DFT results

Within harmonic transition-state theory on RPBE//rev-vdW-DF2, the dissociation of Ta(NH)Cl2* into TaNCl2* and H* on N-terminated ε-TaN(10-11) (remark: the barrier may be far too high, as the path may not begin at the reactant's lowest pose) is found to have a log10 of the forward rate constant in s⁻¹ at 200 °C of 2.2, a log10 of the forward rate constant in s⁻¹ at 300 °C of 4.1, a log10 of the forward rate constant in s⁻¹ at 400 °C of 5.4 and a log₁₀(k_−1/s⁻¹), reverse step, per site with θ = 1 for each reacting adsorbate, T = 300 °C of -2.3.
cyclo[CH2CHCHCHCHCH]* decomposition to C6H6* and adsorbed atomic hydrogen on the (110) surface of molybdenum was studied in harmonic transition-state theory on r2SCAN+rVV10//rev-vdW-DF2 (remark: the same calculation in rev-vdW-DF2 missed its lab check on barriers), where its log10 of the forward rate constant in s⁻¹ at 200 °C equals 12.7, its log10 of the forward rate constant in s⁻¹ at 300 °C equals 12.8, its log10 of the forward rate constant in s⁻¹ at 400 °C equals 12.9 and its log₁₀(k_−1/s⁻¹), reverse step, per site with θ = 1 for each reacting adsorbate, T = 300 °C equals 4.1.
the reaction MoH2Cp2* + H* → MoH2(Cp)* + CpH* on Si-terminated Mo3Si(110) was studied in harmonic transition-state theory on RPBE//rev-vdW-DF2 (remark: the saddle is only one stage's, and another may be higher; DFT didn't follow the whole path), where its common logarithm of the rate constant of the forward reaction in s⁻¹ per site, at 200 °C and unit coverages equals 5.7, its common logarithm of the rate constant of the forward reaction in s⁻¹ per site, at 300 °C and unit coverages equals 7.0, its common logarithm of the rate constant of the forward reaction in s⁻¹ per site, at 400 °C and unit coverages equals 7.9 and its log₁₀(k_−1/s⁻¹), reverse step, per site with θ = 1 for each reacting adsorbate, T = 300 °C equals -5.3.
Within harmonic transition-state theory on optB88-vdW//rev-vdW-DF2, the bond scission of adsorbed AlH3Cl that gives AlH2Cl* and H* on copper (111) (remark: the same calculation in rev-vdW-DF2 missed its lab check on barriers) is found to have a log10 of the forward rate constant in s⁻¹ at 200 °C of 11.9, a log10 of the forward rate constant in s⁻¹ at 300 °C of 12.1, a log10 of the forward rate constant in s⁻¹ at 400 °C of 12.2 and a log₁₀(k_−1/s⁻¹), reverse step, per site with θ = 1 for each reacting adsorbate, T = 300 °C of 11.7.
Within harmonic transition-state theory on rev-vdW-DF2, the reaction Al(C2H5)3I* + TiI3* → Al(C2H5)2I* + Ti(C2H5)I3* on Al-terminated Al3Ti(110) (remark: this method missed its lab check on barriers; the barrier may be too low, as DFT didn't follow the whole path) is found to have a common logarithm of the rate constant of the forward reaction in s⁻¹ per site, at 200 °C and unit coverages of 5.6, a common logarithm of the rate constant of the forward reaction in s⁻¹ per site, at 300 °C and unit coverages of 6.7, a common logarithm of the rate constant of the forward reaction in s⁻¹ per site, at 400 °C and unit coverages of 7.5 and a log₁₀(k_−1/s⁻¹), reverse step, per site with θ = 1 for each reacting adsorbate, T = 300 °C of 4.3.
the reaction AlHBr2* → AlBr2* + H* on Al-terminated γ-TiAl(110) was studied in harmonic transition-state theory on rev-vdW-DF2 (remark: this method missed its lab check on barriers), where its log10 of the forward rate constant in s⁻¹ at 200 °C equals 12.2, its log10 of the forward rate constant in s⁻¹ at 300 °C equals 12.3, its log10 of the forward rate constant in s⁻¹ at 400 °C equals 12.5, its log₁₀(k_−1/s⁻¹), reverse step, per site with θ = 1 for each reacting adsorbate, T = 300 °C equals 8.0 and its log10 of the reactive sticking coefficient at 300 °C equals 0.0.
the surface reaction CH3OH* + O* ⟶ CH3O* + OH* on the Ru(10-11) slab was studied in harmonic transition-state theory on RPBE//rev-vdW-DF2, where its common logarithm of the rate constant of the forward reaction in s⁻¹ per site, at 200 °C and unit coverages equals 7.8, its common logarithm of the rate constant of the forward reaction in s⁻¹ per site, at 300 °C and unit coverages equals 8.5, its common logarithm of the rate constant of the forward reaction in s⁻¹ per site, at 400 °C and unit coverages equals 9.0 and its log₁₀(k_−1/s⁻¹), reverse step, per site with θ = 1 for each reacting adsorbate, T = 300 °C equals 8.1.
Within harmonic transition-state theory on r2SCAN+rVV10//rev-vdW-DF2, the reaction HI* → H* + I* on Sc/Si-terminated ScSi(010) (axes c < a < b) (remark: the same calculation in rev-vdW-DF2 missed its lab check on barriers; the saddle is mainly another motion than the bond's breaking) is found to have a log10 of the forward rate constant in s⁻¹ at 200 °C of 11.7, a log10 of the forward rate constant in s⁻¹ at 300 °C of 11.9, a log10 of the forward rate constant in s⁻¹ at 400 °C of 12.1 and a log10 of the reactive sticking coefficient at 300 °C of 0.0.
Within harmonic transition-state theory on r2SCAN+rVV10//rev-vdW-DF2, the bond scission of adsorbed CH3CH2CH2 that gives CH3CH2CH* and H* on platinum (111) (remark: the same calculation in rev-vdW-DF2 missed its lab check on barriers) is found to have a log10 of the forward rate constant in s⁻¹ at 200 °C of 7.5, a log10 of the forward rate constant in s⁻¹ at 300 °C of 8.4, a log10 of the forward rate constant in s⁻¹ at 400 °C of 9.1 and a log₁₀(k_−1/s⁻¹), reverse step, per site with θ = 1 for each reacting adsorbate, T = 300 °C of 6.0.
Within harmonic transition-state theory on RPBE//rev-vdW-DF2, cyclo[CH2CH2CH2CH2CH2CH2CHCH]_ads → cyclo[CH2CH2CH2CHCH2CH2CHCH]_ads + H_ads at the iridium (111) surface is found to have a log10 of the forward rate constant in s⁻¹ at 200 °C of -3.1, a log10 of the forward rate constant in s⁻¹ at 300 °C of -0.5, a log10 of the forward rate constant in s⁻¹ at 400 °C of 1.4, a log₁₀(k_−1/s⁻¹), reverse step, per site with θ = 1 for each reacting adsorbate, T = 300 °C of 5.8 and a log10 of the reactive sticking coefficient at 300 °C of -16.6.
Within harmonic transition-state theory on optB88-vdW//rev-vdW-DF2, the conversion of Ta(N(CH3)2) to Ta plus N(CH3)2 (all adsorbed) on an Al3Ta(110) slab terminated by Al atoms (remark: the same calculation in rev-vdW-DF2 missed its lab check on barriers; no saddle was found on the path) is found to have a log10 of the forward rate constant in s⁻¹ at 200 °C of 6.4, a log10 of the forward rate constant in s⁻¹ at 300 °C of 7.4, a log10 of the forward rate constant in s⁻¹ at 400 °C of 8.2 and a log₁₀(k_−1/s⁻¹), reverse step, per site with θ = 1 for each reacting adsorbate, T = 300 °C of 11.8.
the conversion of Ru(CH3C(O)CC(CH3)O) to Ru plus CH3C(O)CC(CH3)O (all adsorbed) on a RuAl(100) slab terminated by Al atoms was studied in harmonic transition-state theory on optB88-vdW//rev-vdW-DF2 (remark: the same calculation in rev-vdW-DF2 missed its lab check on barriers), where its log10 of the forward rate constant in s⁻¹ at 200 °C equals 5.3, its log10 of the forward rate constant in s⁻¹ at 300 °C equals 6.6, its log10 of the forward rate constant in s⁻¹ at 400 °C equals 7.6 and its log₁₀(k_−1/s⁻¹), reverse step, per site with θ = 1 for each reacting adsorbate, T = 300 °C equals 3.0.